## rock-salt MgO, boron-vacancy pair (B$_\text{Mg}$–V$_\text{O}$), charge +2, spin 1/2, about Cs symmetry, nucleus: Mg with 5 O at 2.03 to 2.10 Å, with the most spin
PBEsol on HSE06 geometries results
e²qQ/h for ²⁵Mg: 4.46 MHz
spin-up minus spin-down electron count in the atom's Voronoi cell: 0.150 electrons